DFT results

Crystal, Case, Functional, Remark, Result
amorphous In-Ga oxide (In:Ga = 1:2), "In atom (bonded to 6 O; 3.93 Å from the defect) at an O vacancy holding one H (charge +1; as H on metal; the missing O was bonded to 1 In and 2 Ga; nearest metals Ga at 1.9 Å, Ga at 2.0 Å, In at 2.3 Å, In at 3.3 Å and Ga at 3.5 Å)", DFT-r2SCAN, "not checked against measurements; a learned potential made the glass; without the cell's charged background, about 0.2 eV higher per unit of positive charge; with the core hole its sign may differ", initial-state ΔBE(In 1s) vs. the In mean in the defect-free film -0.46 eV; initial-state ΔBE(In 1s) vs. the same atom without the defect 0.04 eV
the reaction CH2CHCHC* → CHCHCHC* + H* on Ni(111), -, r²SCAN+rVV10//rev-vdW-DF2, not checked against measurements, reaction energy at infinite separation of the adsorbed species -0.06 eV